DFT results

compound & system & theory & result \\
\hline
gas-phase TS for protolytic formation of BH$_{3}$ from BH$_{2}$Br and H$_{2}$ with release of HBr & singlet reaction channel & ωB97X-D3(BJ) & H-Br distance (forming bond) 1.58 Å; H-Br Mayer bond order (forming bond) 0.58 \\
gas-phase protolysis MnCp2 + HBr → MnCpBr + CpH & - & ωB97X-D3(BJ) & H-Br distance (reacting bond in the second reactant) 1.42 Å; H-Br Mayer bond order (reacting bond in the second reactant) 0.99 \\
gas-phase TS for protolytic formation of TaH$_{3}$Br$_{2}$ from TaH$_{2}$Br$_{3}$ and H$_{2}$ with release of HBr & singlet reaction channel & ωB97X-D3(BJ) & H-Br distance (forming bond) 1.45 Å; H-Br Mayer bond order (forming bond) 0.86 \\